Within PBEsol, Cs at the Rb position in Tl2LaRbBr6 in R3 (site fraction 1/4) is found to have a ΔE_sub of -0.10 eV.

Within LDA, Zn at the In position (next to 1 P and 3 S) in In5P3S3 in Pm (site fraction 1/15) (remark: doubtful: it includes the strain energy of another functional's geometry) is found to have a ΔE_sub of 0.63 eV.